Relaxed structures from a DFT study of these cases:
- a Ga dangling bond (backed by three N) with added O near the interface of Al2SiO5 on GaN(0001)
- a Ga dangling bond (backed by three N) near the interface of Al2SiO5 on GaN(0001)

They can include metastable forms and reference structures, such as a clean host or a free molecule. Learned potentials proposed many of the starting structures, and made any amorphous part.

A periodic cell (Al30Ga75H3N75O77Si15, net moment 1 μB), relaxed in HSE06:
275
Lattice="11.4785 0 0 -0.4415 11.47 0 0.5053 -0.5656 23.5528" pbc="T T T"
N 3.578 0.929 0.038
N 7.229 8.608 0.035
N 0.459 1.669 0.074
N 2.691 3.969 0.09
N 8.065 5.558 0.083
N 10.28 7.848 0.076
N 0.988 10.136 0.058
N 9.372 10.878 0.083
Ga 8.448 0.73 0.498
Ga 5.375 1.499 0.499
Ga 3.624 7.536 0.535
Ga 10.675 3.014 0.64
Ga 7.56 3.742 0.551
Ga 4.499 4.521 0.587
Ga 1.405 5.3 0.619
Ga 9.869 6.005 0.609
Ga 6.687 6.834 0.622
Ga 5.842 9.832 0.555
Ga 2.813 10.56 0.596
Ga 2.236 2.2 0.692
Ga 0.581 8.331 0.664
Ga 8.925 9.084 0.716
Ga -0.34 11.384 0.723
N 8.463 0.704 2.481
N 5.391 1.461 2.48
N 7.589 3.759 2.519
N 3.61 7.575 2.537
N 5.842 9.895 2.524
N 2.29 2.209 2.615
N 10.682 2.999 2.589
N 4.505 4.515 2.558
N 1.42 5.31 2.577
N 9.818 6.054 2.57
N 6.716 6.826 2.582
N 0.557 8.346 2.595
N 8.939 9.115 2.635
N 2.756 10.633 2.558
N -0.35 11.394 2.64
Ga 6.707 0.2 3.164
Ga 3.64 0.942 3.194
Ga 0.523 1.723 3.239
Ga 8.904 2.488 3.165
Ga 5.826 3.244 3.163
Ga 2.744 4.017 3.191
Ga 11.137 4.786 3.21
Ga 8.039 5.545 3.18
Ga 4.941 6.306 3.172
Ga 1.879 7.076 3.231
Ga 10.267 7.832 3.225
Ga 7.149 8.61 3.199
Ga 4.077 9.354 3.174
Ga 1.002 10.129 3.231
Ga 9.343 10.914 3.217
N 6.712 0.205 5.128
N 8.919 2.497 5.121
N 5.829 3.254 5.125
N 8.042 5.556 5.144
N 4.946 6.318 5.136
N 4.074 9.376 5.143
N 3.63 0.958 5.153
N 0.539 1.734 5.183
N 2.741 4.021 5.151
N 11.139 4.794 5.158
N 1.865 7.09 5.179
N 10.262 7.857 5.175
N 7.153 8.621 5.154
N 0.991 10.144 5.178
N 9.36 10.922 5.164
Ga 11.581 -0.053 5.795
Ga 8.472 0.726 5.771
Ga 5.389 1.48 5.778
Ga 2.314 2.241 5.801
Ga 10.683 3.011 5.773
Ga 7.593 3.766 5.759
Ga 4.508 4.538 5.768
Ga 1.429 5.3 5.791
Ga 9.812 6.068 5.776
Ga 6.705 6.833 5.77
Ga 3.639 7.595 5.793
Ga 0.548 8.368 5.821
Ga 8.919 9.129 5.78
Ga 5.83 9.891 5.788
Ga 2.758 10.646 5.809
N 11.588 -0.039 7.748
N 8.482 0.741 7.716
N 5.383 1.491 7.732
N 10.693 3.025 7.723
N 7.594 3.77 7.714
N 4.504 4.548 7.723
N 1.433 5.315 7.739
N 9.822 6.085 7.725
N 6.704 6.845 7.73
N 3.636 7.599 7.742
N 8.922 9.145 7.737
N 2.318 2.249 7.772
N 0.548 8.393 7.782
N 5.831 9.897 7.752
N 2.755 10.65 7.774
Ga 6.718 0.226 8.346
Ga 8.042 5.565 8.303
Ga 9.367 10.942 8.338
Ga 3.639 0.956 8.408
Ga 0.531 1.753 8.364
Ga 8.936 2.519 8.36
Ga 5.819 3.281 8.358
Ga 2.753 4.051 8.391
Ga 11.15 4.805 8.351
Ga 4.94 6.318 8.395
Ga 1.878 7.098 8.387
Ga 10.249 7.874 8.361
Ga 7.162 8.622 8.376
Ga 4.07 9.362 8.42
Ga 0.99 10.183 8.438
N 8.057 5.569 10.227
N 6.721 0.245 10.28
N 0.523 1.777 10.314
N 8.956 2.539 10.324
N 5.809 3.296 10.31
N 11.16 4.823 10.3
N 1.865 7.116 10.323
N 10.236 7.891 10.328
N 9.356 10.981 10.275
N 3.64 0.948 10.39
N 2.739 4.07 10.363
N 4.937 6.301 10.352
N 7.18 8.616 10.361
N 4.077 9.332 10.373
N 0.98 10.224 10.434
Ga 9.806 6.087 10.838
Ga 8.469 0.758 10.919
Ga 5.412 1.497 10.927
Ga 2.294 2.264 10.879
Ga 7.592 3.812 10.855
Ga 6.718 6.799 10.891
Ga 0.54 8.396 10.909
Ga 8.935 9.2 10.908
Ga 5.836 9.917 10.923
Ga 11.526 0.023 11.002
Ga 10.712 3.065 10.971
Ga 4.5 4.545 11.049
Ga 1.419 5.36 10.978
Ga 3.62 7.557 11.094
Ga 2.8 10.612 11.098
O 9.427 9.781 12.649
O 2.241 2.146 12.736
O 7.594 3.741 12.707
O 9.745 5.729 12.666
O 6.811 6.329 12.657
O 0.626 8.262 12.706
O 6.022 10.223 12.666
O 11.185 0.487 12.818
O 8.383 0.932 12.81
O 5.489 1.753 12.803
O 3.548 7.048 12.849
O 11.116 3.243 12.864
O 4.19 4.112 12.916
O 1.169 5.498 12.879
O 3.185 10.294 12.877
Al 7.179 2.142 13.408
Al 0.618 1.864 13.51
Al 11.081 4.911 13.501
Al 8.177 5.351 13.496
Al 3.873 2.153 13.575
Al 9.604 -0.121 13.685
Al 2.276 6.512 13.859
Si 0.538 8.719 14.207
O 8.059 9.764 14.188
Si 6.374 9.876 14.158
Al 6.296 6.928 14.266
Si 2.762 10.711 14.361
Si 4.332 4.622 14.468
O 1.194 10.173 14.464
O 3.385 0.806 14.561
O 8.046 6.905 14.625
O 5.749 8.483 14.642
O 8.944 4.431 14.787
O 5.619 5.443 14.851
O 10.619 8.319 14.935
O 1.424 7.574 15.024
Al 8.862 8.383 15.038
O 7.204 2.294 15.083
O 4.117 3.12 15.122
O 3.023 5.399 15.118
O 0.744 1.773 15.192
O 11.206 5.435 15.241
O 6.044 11.03 15.206
O 9.784 0.393 15.347
O 3.482 10.245 15.825
Si 9.808 4.875 16.025
Al 0.103 6.956 16.298
Al 1.049 0.837 16.548
Si 6.747 2.355 16.573
O 8.58 9.031 16.568
Al 5.128 11.053 16.649
O 5.35 1.47 16.827
Al 3.658 2.393 16.775
Al 9.44 0.882 16.914
O 10.185 3.595 16.914
O 9.556 6.232 16.892
O 0.746 10.591 16.92
O 1.793 3.5 17.043
Al 2.766 5.048 16.994
O 6.679 3.8 17.227
O 2.691 0.978 17.265
O 1.435 6.22 17.329
Al 2.63 10.634 17.381
O 7.85 1.497 17.511
O 11.214 8.139 17.558
Al 11.693 3.262 17.711
O 4.065 3.892 17.7
O 3.844 6.591 17.721
O 11.205 1.344 17.811
O 6.652 6.733 17.758
O 6.517 10.058 17.823
Si 8.088 9.557 17.95
Si 0.408 9.456 18.054
O 9.38 -0.435 18.247
Al 8.382 6.676 18.237
O 2.039 9.088 18.236
O 4.194 10.785 18.197
Al 2.339 7.323 18.425
Al 5.607 4.071 18.574
Si 5.267 6.87 18.556
O 8.355 8.339 18.977
O 8.853 5.264 19.249
Al 5.396 10.032 19.236
Al 10.735 0.178 19.268
O 11.364 4.011 19.267
O 4.928 8.279 19.307
O 11.273 10.259 19.273
Al 7.544 1.708 19.397
O 9.157 2.507 19.503
O 6.202 2.796 19.631
O 5.351 5.548 19.563
Si 9.772 4.047 19.668
O 7.091 0.067 19.973
O 2.053 6.945 20.035
O 10.679 0.906 20.921
O 5.335 10.014 21.086
O 1.757 -0.372 21.34
O 1.426 2.552 21.319
O 10.091 3.823 21.314
O 2.315 4.716 21.305
O 9.392 7.277 21.329
O 7.638 1.955 21.364
O 4.603 2.605 21.414
O 6.335 7.476 21.358
O 2.911 9.022 21.379
O 8.025 9.846 21.354
Al 9.414 2.149 21.543
Si 6.229 2.924 21.523
Al 0.452 4.218 21.529
O 6.677 4.467 21.503
Al 5.643 5.859 21.521
O 0.311 6.034 21.489
Si 2.383 6.348 21.49
O 4.026 6.664 21.509
Al 4.592 8.417 21.533
O 0.224 8.65 21.471
Si 6.742 10.793 21.483
Al 7.922 8.121 21.669
Al 0.829 0.987 21.773
Al 3.046 3.204 21.798
Si 1.514 9.588 21.839
Si 10.877 7.312 21.876
H 4.03 0.366 22.573
H 8.538 5.003 22.617
H 9.882 10.235 22.619
N 7.166 -0.343 23.255
N 9.452 1.937 23.439
N 6.303 2.695 23.428
N 2.305 6.523 23.375
N 11.683 4.172 23.502
N 5.465 5.718 23.539
N 4.62 8.739 23.5

A periodic cell (Al30Ga75H3N75O77Si15, charge -1), relaxed in HSE06:
275
Lattice="11.4785 0 0 -0.4415 11.47 0 0.5053 -0.5656 23.5528" pbc="T T T"
N 3.562 0.903 0.028
N 0.443 1.64 0.056
N 2.688 3.939 0.075
N 8.051 5.529 0.086
N 10.263 7.818 0.084
N 7.201 8.586 0.053
N 0.956 10.106 0.064
N 9.347 10.846 0.077
Ga 8.419 0.689 0.507
Ga 5.363 1.477 0.48
Ga 3.61 7.516 0.524
Ga 10.67 2.987 0.636
Ga 7.542 3.716 0.558
Ga 4.495 4.492 0.574
Ga 1.383 5.261 0.597
Ga 9.862 5.967 0.599
Ga 6.676 6.803 0.633
Ga 5.809 9.816 0.55
Ga 2.79 10.533 0.585
Ga 2.218 2.174 0.676
Ga 0.562 8.3 0.67
Ga 8.91 9.054 0.719
Ga -0.364 11.365 0.719
N 8.446 0.679 2.489
N 5.379 1.444 2.472
N 7.576 3.743 2.529
N 3.601 7.558 2.535
N 5.824 9.878 2.522
N 2.279 2.191 2.605
N 10.674 2.981 2.588
N 4.495 4.498 2.554
N 1.408 5.288 2.565
N 9.809 6.032 2.567
N 6.706 6.808 2.589
N 0.545 8.325 2.6
N 8.927 9.095 2.637
N 2.742 10.614 2.553
N -0.366 11.376 2.638
Ga 6.689 0.183 3.169
Ga 3.629 0.925 3.19
Ga 0.514 1.706 3.236
Ga 8.895 2.47 3.163
Ga 5.814 3.227 3.166
Ga 2.734 3.998 3.185
Ga 11.129 4.767 3.212
Ga 8.031 5.529 3.189
Ga 4.93 6.289 3.177
Ga 1.87 7.053 3.228
Ga 10.254 7.81 3.228
Ga 7.135 8.595 3.202
Ga 4.063 9.337 3.179
Ga 0.99 10.112 3.229
Ga 9.33 10.894 3.224
N 6.7 0.195 5.13
N 8.914 2.491 5.12
N 5.821 3.247 5.13
N 2.736 4.01 5.149
N 4.943 6.31 5.146
N 4.068 9.366 5.149
N 3.623 0.949 5.153
N 0.534 1.724 5.177
N 11.133 4.783 5.161
N 8.035 5.553 5.153
N 1.86 7.077 5.177
N 10.253 7.847 5.176
N 7.145 8.614 5.154
N 0.986 10.133 5.175
N 9.35 10.911 5.169
Ga 11.576 -0.062 5.797
Ga 8.462 0.722 5.774
Ga 5.382 1.472 5.785
Ga 2.304 2.232 5.807
Ga 10.681 2.998 5.782
Ga 7.589 3.762 5.763
Ga 4.499 4.53 5.779
Ga 1.424 5.289 5.798
Ga 9.809 6.059 5.787
Ga 6.702 6.834 5.791
Ga 3.632 7.586 5.803
Ga 0.543 8.357 5.821
Ga 8.909 9.117 5.793
Ga 5.827 9.881 5.802
Ga 2.751 10.637 5.819
N 11.586 -0.042 7.738
N 8.467 0.752 7.711
N 5.383 1.494 7.738
N 10.698 3.016 7.729
N 7.596 3.782 7.716
N 4.498 4.551 7.736
N 1.432 5.311 7.744
N 9.824 6.083 7.732
N 8.917 9.139 7.745
N 2.31 2.245 7.774
N 6.708 6.867 7.756
N 3.635 7.599 7.752
N 0.549 8.387 7.774
N 5.841 9.894 7.764
N 2.753 10.647 7.786
Ga 8.043 5.577 8.318
Ga 9.36 10.948 8.331
Ga 6.713 0.221 8.361
Ga 3.636 0.963 8.409
Ga 0.528 1.736 8.404
Ga 8.938 2.527 8.366
Ga 5.824 3.289 8.362
Ga 2.741 4.042 8.41
Ga 11.149 4.797 8.365
Ga 4.946 6.325 8.409
Ga 1.873 7.096 8.4
Ga 10.254 7.878 8.376
Ga 7.174 8.643 8.45
Ga 4.083 9.363 8.432
Ga 0.973 10.177 8.446
N 8.06 5.599 10.242
N 9.329 11.007 10.227
N 6.711 0.248 10.296
N 0.528 1.741 10.347
N 8.962 2.57 10.327
N 5.827 3.321 10.311
N 11.157 4.816 10.307
N 1.871 7.11 10.332
N 10.262 7.892 10.326
N 3.654 0.961 10.387
N 2.727 4.054 10.383
N 4.956 6.318 10.364
N 4.104 9.344 10.381
N 0.962 10.21 10.428
N 7.207 8.665 10.466
Ga 9.82 6.101 10.838
Ga 8.475 0.776 10.877
Ga 5.427 1.522 10.922
Ga 2.288 2.238 10.919
Ga 7.61 3.846 10.872
Ga 6.735 6.831 10.935
Ga 10.737 3.049 11.001
Ga 4.494 4.559 11.031
Ga 1.407 5.357 11.009
Ga 0.545 8.393 10.953
Ga 9.027 9.24 11.018
Ga 5.839 9.955 11.039
Ga 2.779 10.617 11.022
Ga 11.463 -0.061 11.111
Ga 3.627 7.57 11.088
O 9.899 9.878 12.515
O 7.689 3.792 12.736
O 9.761 5.852 12.674
O 6.846 6.362 12.706
O 11.175 0.67 12.825
O 8.394 0.895 12.755
O 5.57 1.845 12.782
O 2.322 2.041 12.8
O 3.56 7.075 12.845
O 0.811 8.197 12.762
O 3.033 10.266 12.799
O 5.791 10.369 12.814
O 11.19 3.325 12.876
O 4.172 4.148 12.876
O 1.134 5.549 12.893
Al 7.279 2.168 13.373
Al 8.24 5.413 13.537
Al 9.682 -0.219 13.557
Al 0.646 1.94 13.556
Al 3.963 2.184 13.575
Al 11.033 4.971 13.57
Al 2.16 6.729 13.781
O 7.967 9.645 14.026
Si 0.437 8.862 14.17
Si 6.359 9.852 14.201
Al 6.261 6.925 14.303
Si 2.684 10.708 14.271
Si 4.205 4.719 14.41
O 1.065 10.357 14.368
O 3.876 0.675 14.551
O 9.26 4.485 14.71
O 8 6.899 14.746
O 5.679 8.482 14.67
O 5.537 5.449 14.853
O 10.534 8.437 14.886
O 7.239 2.297 15.054
O 3.926 3.212 15.063
O 2.952 5.557 15.079
O 1.412 7.803 15.057
Al 8.788 8.444 15.067
O 9.609 0.237 15.239
O 0.863 1.784 15.224
O 11.331 5.604 15.296
O 6.221 10.949 15.48
O 3.323 10.149 15.721
Si 9.975 4.948 16.069
Al 5.08 -0.014 16.16
Al 0.274 7.079 16.313
Al 8.468 -0.155 16.448
Si 6.779 2.368 16.55
O 8.435 9.394 16.527
Al 1.069 0.892 16.632
O 5.252 1.71 16.674
Al 3.564 2.595 16.783
O 9.491 6.245 16.885
O 0.781 10.629 16.926
O 10.416 3.759 17.015
Al 2.866 5.217 16.971
O 2.815 0.989 17.125
O 1.939 3.606 17.118
O 6.872 3.783 17.263
O 7.628 1.233 17.43
O 1.525 6.352 17.374
Al 2.616 10.604 17.359
O 11.213 8.243 17.5
O 4.206 4.057 17.614
O 3.906 6.672 17.698
Al 0.377 3.284 17.843
O 6.696 6.752 17.897
O 4.299 10.804 17.922
O 11.639 1.492 18.052
Si 0.378 9.541 18.093
Si 8.275 9.424 18.167
Al 8.434 6.518 18.281
O 2.023 9.164 18.332
O 6.718 9.666 18.262
O 8.904 10.999 18.274
Al 5.717 4.121 18.546
Al 2.447 7.423 18.503
Si 5.274 6.9 18.623
O 8.802 8.127 18.897
Al 10.69 0.384 19.142
Al 5.337 10.054 19.167
Al 7.564 1.647 19.293
O 9.225 2.371 19.335
O 8.846 5.11 19.259
O 11.198 10.379 19.25
O 11.432 4.011 19.416
O 4.736 8.271 19.368
O 6.258 2.807 19.594
Si 9.787 3.904 19.645
O 5.332 5.548 19.59
O 6.986 0.117 19.999
O 2.04 6.912 20.049
O 10.659 0.898 20.938
O 5.25 10.018 21.05
O 1.758 -0.409 21.346
O 7.681 1.987 21.328
O 1.456 2.504 21.297
O 10.038 3.715 21.302
O 2.302 4.69 21.299
O 6.311 7.461 21.323
O 7.942 9.788 21.282
O 4.623 2.616 21.372
Al 0.432 4.174 21.425
O 9.341 7.224 21.381
O 2.854 8.957 21.399
Si 6.676 10.762 21.44
Si 6.259 2.918 21.465
O 6.682 4.467 21.501
Al 5.626 5.838 21.531
O 0.279 6.004 21.491
Si 2.366 6.319 21.505
O 4.008 6.632 21.533
Al 4.552 8.398 21.479
O 0.168 8.63 21.465
Al 9.416 2.066 21.617
Al 0.816 0.952 21.739
Al 7.884 8.088 21.712
Al 3.054 3.18 21.779
Si 1.469 9.551 21.846
Si 10.844 7.276 21.88
H 4.012 0.332 22.563
H 8.516 4.969 22.62
H 9.868 10.213 22.612
N 7.144 -0.376 23.228
N 6.3 2.669 23.409
N 2.284 6.492 23.382
N 9.43 1.895 23.49
N 11.665 4.134 23.469
N 5.457 5.697 23.543
N 4.597 8.718 23.481

A periodic cell (Al30Ga75H3N75O77Si15, charge -1), relaxed in HSE06:
275
Lattice="11.4785 0 0 -0.4415 11.47 0 0.5053 -0.5656 23.5528" pbc="T T T"
N 3.578 0.93 0.037
N 0.452 1.672 0.06
N 2.682 3.968 0.09
N 8.06 5.559 0.084
N 10.272 7.853 0.068
N 7.23 8.607 0.065
N 0.989 10.14 0.055
N 9.373 10.877 0.083
Ga 8.451 0.733 0.494
Ga 5.378 1.497 0.492
Ga 7.558 3.738 0.547
Ga 3.628 7.547 0.523
Ga 10.672 3.013 0.64
Ga 4.494 4.521 0.582
Ga 1.404 5.305 0.621
Ga 9.864 6.011 0.611
Ga 6.679 6.827 0.631
Ga 5.84 9.841 0.56
Ga 2.814 10.559 0.596
Ga 2.229 2.197 0.689
Ga 0.578 8.335 0.659
Ga 8.93 9.088 0.731
Ga -0.339 11.388 0.719
N 8.464 0.692 2.48
N 5.391 1.447 2.478
N 7.59 3.744 2.517
N 3.61 7.568 2.531
N 5.841 9.885 2.53
N 2.285 2.195 2.614
N 10.681 2.985 2.589
N 4.502 4.503 2.554
N 1.419 5.3 2.577
N 9.817 6.044 2.571
N 6.714 6.813 2.587
N 0.555 8.336 2.592
N 8.941 9.104 2.645
N 2.753 10.62 2.559
N -0.352 11.383 2.637
Ga 6.709 0.189 3.174
Ga 3.638 0.928 3.198
Ga 8.903 2.472 3.174
Ga 5.825 3.231 3.162
Ga 2.741 4.002 3.193
Ga 11.136 4.772 3.213
Ga 8.037 5.53 3.185
Ga 4.937 6.294 3.175
Ga 1.88 7.066 3.231
Ga 10.268 7.819 3.236
Ga 7.149 8.597 3.208
Ga 4.075 9.343 3.183
Ga 0.998 10.118 3.239
Ga 9.345 10.903 3.23
Ga 0.52 1.705 3.251
N 6.717 0.182 5.138
N 8.92 2.466 5.13
N 5.829 3.23 5.12
N 8.042 5.529 5.142
N 4.945 6.294 5.136
N 4.071 9.354 5.149
N 3.627 0.932 5.156
N 0.534 1.696 5.196
N 2.738 3.991 5.152
N 11.141 4.763 5.157
N 1.865 7.065 5.176
N 10.263 7.832 5.18
N 7.155 8.598 5.158
N 0.985 10.123 5.185
N 9.362 10.893 5.174
Ga 11.571 -0.089 5.839
Ga 8.481 0.692 5.801
Ga 5.387 1.455 5.782
Ga 2.308 2.211 5.815
Ga 10.685 2.981 5.788
Ga 7.592 3.739 5.765
Ga 4.507 4.511 5.771
Ga 1.429 5.275 5.798
Ga 9.814 6.039 5.779
Ga 6.707 6.809 5.779
Ga 3.638 7.569 5.803
Ga 0.552 8.343 5.832
Ga 8.92 9.103 5.805
Ga 5.831 9.864 5.804
Ga 2.751 10.619 5.827
N 8.497 0.689 7.747
N 5.376 1.458 7.727
N 10.697 2.979 7.733
N 7.595 3.734 7.714
N 4.503 4.51 7.719
N 1.436 5.278 7.742
N 9.829 6.038 7.715
N 6.708 6.813 7.731
N 3.639 7.563 7.745
N 11.565 -0.097 7.801
N 2.304 2.204 7.782
N 0.562 8.357 7.778
N 8.929 9.099 7.753
N 5.835 9.86 7.76
N 2.741 10.611 7.79
Ga 6.714 0.195 8.348
Ga 8.05 5.534 8.309
Ga 3.634 0.918 8.419
Ga 0.52 1.696 8.401
Ga 8.936 2.481 8.373
Ga 5.819 3.246 8.366
Ga 2.752 4.007 8.398
Ga 11.152 4.762 8.362
Ga 4.945 6.28 8.397
Ga 1.879 7.064 8.405
Ga 10.268 7.825 8.373
Ga 7.175 8.587 8.415
Ga 4.07 9.326 8.434
Ga 9.348 10.866 8.448
Ga 0.981 10.129 8.492
N 8.069 5.544 10.225
N 6.708 0.225 10.263
N 8.952 2.505 10.324
N 5.812 3.258 10.308
N 11.172 4.758 10.304
N 4.944 6.253 10.341
N 1.879 7.066 10.333
N 10.294 7.805 10.291
N 3.629 0.903 10.389
N 0.502 1.692 10.357
N 2.744 4.005 10.363
N 7.19 8.58 10.38
N 4.076 9.296 10.379
N 9.306 10.864 10.419
N 0.961 10.156 10.501
Ga 8.436 0.729 10.941
Ga 5.398 1.457 10.938
Ga 2.282 2.205 10.892
Ga 7.596 3.798 10.858
Ga 9.825 6.043 10.855
Ga 6.719 6.774 10.895
Ga 5.85 9.884 10.919
Ga 10.704 3.013 10.984
Ga 1.435 5.306 10.968
Ga 0.535 8.314 11.01
Ga 11.479 -0.064 11.071
Ga 4.504 4.507 11.056
Ga 3.638 7.515 11.095
Ga 8.975 9.022 11.128
Ga 2.799 10.57 11.122
O 5.899 10.379 12.619
O 2.219 2.09 12.749
O 7.533 3.839 12.7
O 9.78 5.62 12.667
O 6.826 6.391 12.663
O 8.315 1.139 12.786
O 5.432 1.798 12.794
O 3.618 7.014 12.848
O 0.946 8.121 12.796
O 9.587 8.706 12.778
O 11.064 0.413 12.897
O 11.116 3.169 12.88
O 4.179 4.128 12.919
O 1.213 5.435 12.866
O 3.178 10.347 12.902
Al 7.078 2.276 13.406
Al 0.601 1.788 13.534
Al 11.142 4.849 13.481
Al 8.192 5.43 13.514
Al 3.846 2.19 13.607
Al 9.451 0.231 13.835
Al 2.255 6.588 13.802
O 8.077 10.187 13.961
Si 6.424 10.087 14.084
Al 6.366 7.039 14.277
Si 0.629 8.676 14.267
Si 2.77 10.745 14.392
Si 4.334 4.7 14.455
Al 8.995 8.578 14.502
O 1.205 10.174 14.474
O 3.394 0.842 14.618
O 8.118 6.995 14.59
O 5.92 8.643 14.577
O 8.815 4.452 14.849
O 5.598 5.564 14.833
O 10.734 8.234 15.008
O 6.411 -0.269 15.13
O 7.088 2.413 15.077
O 4.124 3.186 15.132
O 3.005 5.433 15.098
O 1.516 7.565 15.117
O 0.796 1.718 15.204
O 11.212 5.316 15.226
O 9.705 0.848 15.388
O 3.491 10.259 15.844
Si 9.804 4.81 16.001
O 8.655 9.256 16.165
Al 11.504 6.963 16.304
Al 5.603 -0.374 16.626
Al 1.095 0.857 16.606
Si 6.681 2.443 16.578
Al 3.644 2.423 16.776
O 5.32 1.526 16.861
O 10.139 3.448 16.869
Al 2.744 5.071 16.944
O 9.669 6.161 16.91
O 0.764 10.608 16.946
Al 9.502 1.342 16.968
O 1.786 3.502 16.994
O 6.614 3.888 17.234
O 2.723 0.993 17.326
O 1.399 6.189 17.341
Al 2.673 10.643 17.415
O 7.802 1.63 17.524
O 11.256 8.127 17.627
Si 8.19 9.681 17.595
Al 11.713 3.293 17.711
O 4.015 3.925 17.73
O 3.834 6.641 17.724
O 6.662 6.747 17.735
O 6.569 10.137 17.666
O 11.299 1.43 17.875
O 9.423 -0.295 18.083
Al 8.413 6.732 18.142
Si 0.421 9.473 18.077
O 4.256 10.797 18.196
O 2.057 9.112 18.273
Al 2.289 7.323 18.407
Si 5.278 6.901 18.527
Al 5.559 4.103 18.59
O 8.466 8.457 18.627
Al 10.714 0.186 19.216
O 11.327 4.091 19.216
O 8.832 5.326 19.236
Al 5.522 10.053 19.163
O 5.018 8.316 19.292
O 11.261 10.278 19.285
Al 7.528 1.741 19.375
O 9.145 2.56 19.478
O 6.18 2.822 19.641
O 5.349 5.59 19.564
Si 9.751 4.109 19.658
O 7.157 0.065 19.934
O 2.05 6.961 20.039
O 10.66 0.921 20.89
O 5.361 10.044 21.049
O 1.756 -0.357 21.345
O 7.631 1.966 21.345
O 1.403 2.573 21.315
O 10.087 3.844 21.299
O 2.311 4.734 21.313
O 9.383 7.321 21.305
O 4.59 2.623 21.42
O 6.348 7.493 21.368
O 2.921 9.047 21.377
O 8.036 9.834 21.351
Al 9.411 2.162 21.518
Si 6.22 2.938 21.508
Al 0.441 4.241 21.549
O 6.675 4.48 21.504
Al 5.647 5.878 21.501
O 0.28 6.04 21.48
Si 2.401 6.367 21.483
O 4.035 6.695 21.503
Al 4.608 8.453 21.496
O 0.231 8.659 21.471
Si 6.765 10.8 21.461
Al 7.919 8.129 21.727
Al 0.807 0.996 21.751
Al 3.031 3.214 21.798
Si 1.519 9.601 21.834
Si 10.868 7.328 21.864
H 4.027 0.362 22.572
H 8.528 5.002 22.619
H 9.882 10.228 22.619
N 7.176 -0.339 23.243
N 9.451 1.941 23.423
N 6.301 2.696 23.421
N 2.304 6.53 23.369
N 11.678 4.178 23.508
N 5.46 5.72 23.533
N 4.626 8.752 23.487
